With PET-OMAD-S (machine-learned potential), we obtain for a (10-10)-oriented rhombohedral TiTaC2 surface (space group R-3m) (film 4.5 angstroms in thickness) an E_surf of 4.33 J m-2.
With rev-vdW-DF2, we obtain for a 2D form of rhombohedral Sc2Se2Te (space group R3m) (number of layers: 1) an average nearest-neighbour interatomic distance of 2.738 Å, a geometric thickness (center to center of the outermost atoms) of 6.458 Å and a lattice parameter a of 3.916 Å.